1. CsMoO2(AsO4) (space group Fddd), temperature: 300: r2SCAN meta-GGA largest eigenvalue of κ_lat (r2SCAN, phonon BTE, T = 300 K) 1.09 W m⁻¹ K⁻¹, mean κ_lat at 300 K with no phonon–isotope scattering (r2SCAN phonon BTE) 0.93 W m⁻¹ K⁻¹, r2SCAN BTE 4ph share of heat-carrying phonon scattering at T = 300 K 36 %, phonon mean-free-path at a normalised accumulated thermal conductivity of 0.5 at 300 K (Peierls–Boltzmann equation, r²SCAN) 3.9 nm
2. wurtzite BN: r2SCAN meta-GGA high-frequency dielectric constant 4.46; vs experiment: BN (phase not stated): electronic permittivity 4.5 (optical dielectric constant)
3. CsCo₂TaSe₆ (space group P3̄1m): r2SCAN meta-GGA density ρ 5.37 g/cm^3, energy above the convex hull of competing phases 46 meV/atom, cohesive energy 4.04 eV/atom
4. Ca₂Pd (space group Pnma): r2SCAN meta-GGA width of the energy window where the principal components of Re ε differ in sign 0.00 eV, chroma 16, color coordinate L* 80, a* (CIE 1976 L*a*b*) -1, b* value 16, minimum plasma frequency over polarization directions 3.05 eV